DFT results

Task: estimate the DFT (r2SCAN) result for the (001) surface plane of W₂RhIr₅ (Amm2, No. 38) (top layer 2 Ir, then WRh and, on the other side, top layer 2 Ir, then WIr).
Answer: mean surface excess energy per unit area 3.03 J m⁻² and directionally averaged mean tensile surface stress f 3.5 N/m